ωB97M-V/SMD//B3LYP-D4 with 12 explicit outer waters and a learned potential's vibrations run on the aqueous conversion of [Hf(HO2)2(O2)(OH)2]²⁻ (pentagonal bipyramidal, singlet, ligand bound by 4 O and 1 OH, protonated at O and coordinated O) to [Hf(HO2)3(OH)3]²⁻ (pentagonal bipyramidal, singlet, ligand bound by 3 O and 1 OH, protonated at O ×2 and coordinated O), balanced by liquid water; ligand, in any protonation state: peroxide (remark: not checked against measurements; unsure by about 10 kJ/mol) finished: standard Gibbs free energy change at 25 °C = 8.0 kJ mol⁻¹
r²SCAN-D4//ωB97X-D3(BJ) run on gas-phase dissociative ionization e⁻ + Hf(NH2)3(NMe2) → Hf(NH2)2(NMe2) + NH2⁺ + 2 e⁻ (remark: not checked against measurements) finished: thermochemical threshold Eth(0 K) = 15.42 eV
DFT (r2SCAN) run on monoclinic HfO2, Sn_Hf-F_O, charge -1, on the O site with 3 Hf at 2.04 to 2.14 Å, atom: F with 2 Hf at 2.05 to 2.19 Å, 1 Sn at 2.38 Å and 2 O at 2.41 to 2.64 Å, part of the defect finished: ground-state q_Bader(F) = -0.79 e
PBEsol on r²SCAN+rVV10 geometries run on Li replacing Zn at the 180° (10-10) DW in wurtzite-phase ZnO, the zigzag inversion boundary IDB*, charge -1, one defect per 101 Å² of wall (remark: not checked against measurements; uncorrected for its images' field, which can attract the wall) finished: defect-to-DW binding energy (positive means attraction) = 0.060 eV, absolute difference in defect energy between the two domains = 0.000 eV
B3LYP-D4/C-PCM run on third transition state in the aqueous cleavage of the Si-O bond of Si(OH)2-O in the ring Si(OH)2O(SiH2O)3 (a cluster model of SiO2) by HF, 3 further explicit waters, etchant at 1 mol/L, associative path; at this point: Si-O breaks finished: Si(central)–O(leaving) bond length = 2.160 Å, imag. freq. (abs. value) = 90 1/cm
transition-state theory on optB88-vdW//r²SCAN+rVV10 (no better than guessing on published processes) run on adsorbate-free Ru(0001) against model SiOCH (methylated a-SiO2, 2.8 Si-bound CH3 and 1.4 OH per square nanometre), initial uptake of bis(ethylcyclopentadienyl)ruthenium after the inhibitor butylphosphonic acid (100 Pa; a layer with a one-molecule gap in each cell wherever it stays, which leaves SiOCH with none), precursor at 10 Pa (remark: r2SCAN+rVV10 missed its lab check on sticking probabilities; first steps on ideal surfaces, not a film's selectivity; one patch of a glass that a learned potential made; the limits are for a further step that takes 1 s or no time; the slab may have a lower form; this approach missed its lab check on selectivity; uptake on Ru(0001) is rough; uptake on SiOCH may be too high) finished: lower bound on the base-10 logarithm of the uptake rate on Ru(0001) relative to SiOCH at 150 °C = -3.7, upper limit of log10 of the uptake rate on Ru(0001) over that on SiOCH at 150 °C = 0.0
ωB97M-V/SMD//B3LYP-D4 run on the aqueous cleavage of the Si-O bond of Si(OH)3-OZr(OH)3 (a cluster model of a silicate of Zr) by HF with H3O⁺, 3 further explicit waters, etchant at 1 mol/L, its parts already together, associative path (remark: this method missed its lab check; includes the metal's uptake of water; the metal may hold too few waters; forms with a further bridge, which can be much lower, were left out) finished: electronic energy ΔE of the prereaction complex referenced to the free reactants = -174.1 kJ mol⁻¹, Eel(TS1, Si-F formation) − Eel(separated reactants) = -142.9 kJ mol⁻¹, electronic energy of INT1 (adduct) relative to the isolated reactants = -161.5 kJ mol⁻¹, TS2 electronic energy (3 × H transfer, vs. free reactants) = -122.6 kJ mol⁻¹, E_elec rel. to isolated reactants (2nd intermediate, adduct) = -168.6 kJ mol⁻¹, relative electronic energy of TS3 (Si-O scission, separated reactants set to zero) = -143.0 kJ mol⁻¹
DFT (r2SCAN) run on beta-Si3N4 (space group P63/m, No. 176), Vac_Si defect, in its lowest form at each charge (remark: not checked against measurements) finished: double acceptor level (−/2−) above Ev = 1.12 eV, d(ET − EV)/dp, -1/-2 level = 2 meV/GPa, d(EC − ET)/dp, -1/-2 level = 12 meV/GPa
ωB97X-D3(BJ) run on gaseous Ga(CH2Ph)Cl2, name: (benzyl)dichlorogallium finished: distance between the central Ga atom and a coordinating C atom = 1.950 Å, distance between the central Ga atom and a coordinating Cl atom = 2.132 Å, smallest C–Ga–Cl bond angle = 122 degrees, maximum C-Ga-Cl angle = 123 degrees, angle between two Ga–Cl bonds = 115 degrees
r²SCAN+rVV10 run on bare Mo(110), MoO2Cl2 adsorbed on a full inhibitor layer of butanoic acid (bound by nPrCOOH → C4H7O* + O* + ½ H2; 3.9 per nm²), 1.54 nm² cell (remark: not checked against measurements; it binds more strongly between the inhibitors; the inhibitors move aside, over an unknown barrier) finished: molecular adsorption energy, E(surface + molecule) − E(surface) − E(molecule) = -1.42 eV
transition-state theory on ωB97M-V//PBE0-D3(BJ) with Lindemann falloff run on gas-phase reaction SiBr2(CH3)2 → SiBr(CH2)(CH3) + HBr (remark: this method missed its lab check on main-group rates; the saddle lies below the separated products) finished: log10 k (s⁻¹) at 300 °C in 100 Pa N2 = -15.0
PBE0-D3(BJ)//ωB97X-D3(BJ) run on the gas-phase dissociative electron attachment e⁻ + InF3(NHMe2) → InF2(NHMe2)⁻ + F (remark: not checked against measurements) finished: thermochemical threshold Eth(0 K) = 2.31 eV
DFT (r2SCAN) run on amorphous multicomponent oxide with In, Ga and Zn cations in a mole ratio of 1:4:1, Ga atom (neighbours O at 1.83, 1.84, 1.87 and 1.90 Å; nearest metal Ga at 2.87 Å; 2.75 Å from the defect) at interstitial H (charge +1; as a hydroxyl; nearest metals Ga at 2.5 Å, In at 2.7 Å, Ga at 2.8 Å, In at 3.1 Å and Ga at 3.2 Å) (remark: such values missed their lab check; a learned potential made the glass) finished: ⁷¹Ga NMR quadrupolar coupling parameter C_Q = 17.2 MHz, ηQ = 0.21
ωB97M-V/SMD//B3LYP-D4 run on aqueous Si-N acid hydrolysis of Si(NH2)3-NHSiF3 (SiN cluster model) with H3O⁺, 3 further explicit waters, etchant at 1 mol/L, associative path (remark: this method missed its lab check; the vibrations don't confirm a saddle) finished: Gibbs free energy of the first transition state (Si-O bond formation) relative to the separated reactants at 25 °C = 4.6 kJ mol⁻¹
RPBE//rev-vdW-DF2 run on Si2Cl6 adsorbed on Si-terminated TiSi2(111) (Strukturbericht C54) (remark: the same calculation in rev-vdW-DF2 missed its lab check) finished: Ead (negative = bound) = 0.38 eV, ΔEf (vs. HCl(g), SiH4(g), H2(g)) = -3.63 eV
HSE06 ΔSCF on r²SCAN geometries run on amorphous In-Ga-Zn oxide (In:Ga:Zn = 5:1:6), Zn atom (neighbours O at 1.94, 1.97, 2.07 and 2.42 Å; H at 1.64 Å; nearest metal Zn at 2.93 Å; 1.64 Å from the defect) at an O vacancy holding one H (charge +1; as H on metal; the missing O was bonded to 1 In and 3 Zn; nearest metals Zn at 1.8 Å, In at 2.1 Å, Zn at 2.4 Å, Zn at 2.4 Å and In at 3.6 Å) (remark: not checked against measurements; a learned potential made the glass; without the cell's charged background, about 0.2 eV higher per unit of positive charge) finished: zinc 2p core-level binding energy minus its mean value in the film without defects = 0.05 eV
HSE06 ΔSCF on r²SCAN geometries run on amorphous multicomponent oxide with In, Ga and Zn cations in a mole ratio of 2:2:1, In atom (with a share of the trapped electrons; neighbours O at 2.08, 2.28, 2.32 and 2.46 Å; nearest metal Zn at 2.61 Å; 3.8 Å from the defect) at interstitial H (charge -1; as a hydroxyl; nearest metals Zn at 2.4 Å, In at 2.7 Å, In at 2.8 Å, Ga at 2.9 Å and In at 3.1 Å) (remark: not checked against measurements; a learned potential made the glass; metals trap two of the electrons, and in HSE06 such forms are almost never as stable as charge +1; without the cell's charged background, about 0.2 eV higher per unit of positive charge) finished: indium 3d core-level binding energy minus its mean value in the film without defects = -0.56 eV
optB88-vdW//r²SCAN+rVV10 run on OH-terminated amorphous SiO2 (4.1 OH nm⁻²), reaction O-H* + MoCl5 → O-MoCl4* + HCl at a full inhibitor layer of butanoic acid (bound by nPrCOOH + OH* → C4H7O2* + H2O; 3.4 per nm²), less one molecule per cell,, 1.45 nm² cell (remark: not checked against measurements; an unconfirmed saddle; one patch of a glass that a learned potential made; the slab has a lower form) finished: transition-state energy referenced to the reactants at infinite separation = -0.38 eV, barrier height measured from the adsorbed state = 0.94 eV, TS energy on the inhibited surface relative to that on the uninhibited surface, each at its best site = 0.24 eV
HSE06 ΔSCF on r²SCAN geometries run on amorphous In-Ga-Zn oxide (In:Ga:Zn = 2:3:1), In atom (with a share of the trapped electrons; neighbours O at 2.12, 2.17, 2.33, 2.38 and 2.53 Å; nearest metal Zn at 2.70 Å; 2.52 Å from the defect) at interstitial H (charge -1; as a hydroxyl; nearest metals Ga at 2.3 Å, Ga at 2.4 Å, Ga at 2.5 Å, In at 2.5 Å and In at 2.8 Å) (remark: not checked against measurements; a learned potential made the glass; it may ionize in a larger cell; metals trap two of the electrons, and in HSE06 such forms are almost never as stable as charge +1; without the cell's charged background, about 0.2 eV higher per unit of positive charge) finished: indium 3d core-level binding energy minus its mean value in the film without defects = -1.33 eV
a mean-field microkinetic model on RPBE//rev-vdW-DF2 (worse than guessing on published processes) run on thermal ALD of RhSi on silicon-terminated RhSi(011) (MnP structure type, b < a < c) with Rh(CH2CHCH2)3 as the precursor followed by the co-reactants SiH4 and then H2, doses: 10 Pa for 2 s then 100 Pa for 10 s then 100 Pa for 10 s, with 5 s purges (remark: this model missed its lab check; depends on steps whose barriers are unknown; growth from the precursor alone may be false; the precursor already loosens a ligand as it lands; the model has no sink for the precursor's carbon, so any that stays limits growth; unlimited, CVD-like growth from an endless supply of gas, with solid C favoured) finished: net Rh GPC at 400 °C = 0.54 atoms/nm², net Si GPC at 400 °C = 0.71 atoms/nm²
DFT (r2SCAN) run on 4H-SiC (space group P63mc), interstitial C next to interstitial H, 4H polytype, charge -1, C1 symmetry, local vibrational mode: the highest of 7 found about its light atoms, mainly a stretch of C-H (remark: further local modes may be missing) finished: v = 0 → 1 transition wavenumber in this mode's one-dimensional anharmonic potential = 2821 1/cm, anharmonic first-overtone frequency = 5482 1/cm, anharmonic fundamental wavenumber with deuterium substituted for hydrogen = 2096 1/cm, anharmonic H/D frequency ratio = 1.346, anharmonic frequency shift relative to the harmonic value = -5.3 %
r²SCAN+rVV10 run on organosilicate glass (SiCOH) with one methyl group to each Si (modelled as Si22C22O33H66), reaction Si-CH3 + HCl → Si-Cl + CH4 of one molecule with one Si-CH3 bond, at one 1.84 Å bond picked as typical, with the attacked Si bonded to 3 O and 1 C, and the leaving C to 3 H and 1 Si at angles of 110°, 111° and 112° to the bond (remark: the glass is a bond-switching model) finished: zero-point contribution to the precursor-state energy (referenced to the gas-phase molecule and pristine glass) = 0.05 eV, ΔZPE‡ relative to the separated gas molecule and glass host = 0.08 eV, change in zero-point energy on reaction, from the free gas and the empty glass to the reacted glass and the free by-product = 0.07 eV
hybrid DFT (HSE06) run on F_S in free-standing monolayer GaS finished: stable defect charge q (EF = midgap) = 1 e, most positive stable charge state = 1 e, minimum stable defect charge q_min = -1 e
r²SCAN+rVV10 run on amorphous silicon oxycarbide with 9% C and no H (modelled as Si42C10O64), one CO2 molecule, at one cell's lowest site, centred 2.91 Å from the nearest atom of the undisturbed glass, closest contact C to O 2.93 Å (remark: not checked against measurements; the glass is a bond-switching model; for the intact gas, which may also react with the glass) finished: ΔE_sol (free gas → dissolved state, negative if exothermic) = -0.53 eV, ZPE correction to E_sol = 0.02 eV